Simulation summary

compound & case & theory & remark & result \\
\hline
amorphous InGaZnO4 with 6.9 OH per nm² & surface Zn atom (bonded to 4 O; 1.1 Å below the adsorbate-free surface's top heavy atom) beside intact adsorbed WF6, coverage 0.86 per nm² & r2SCAN ΔSCF on r2SCAN+rVV10 geometries & its lab check passed, but had no case like this; one small patch, and a learned potential made the glass; the surface is metastable, as it has a lower form; a bond of the surface opens & Zn 2p3/2 chemical shift referenced to the substrate's own Zn 2p3/2 line 1.08 eV; initial-state Zn 2p3/2 chemical shift referenced to the substrate signal 0.83 eV; core-hole screening contribution to the Zn 2p3/2 BE shift relative to the substrate signal 0.25 eV \\
hydroxylated wurtzite ZnO(0001) with a bridging OH density of 5.6 × 10¹⁴ cm⁻² & surface Zn atom (bonded to 4 O, and to O of the adsorbate; 1.1 Å below the adsorbate-free surface's top heavy atom) beside reacted acetic acid (split into C2H3O2 (on Zn) and H (on O)), adsorbate coverage of 0.92 per nm² & HSE06 ΔSCF on r2SCAN+rVV10 geometries & the slab has an unscreened polarization field; the slab's own field lowers the top's lines by roughly 0.2 eV against the substrate's; other products may be lower & Zn 2p3/2 chemical shift referenced to the substrate's own Zn 2p3/2 line 0.29 eV \\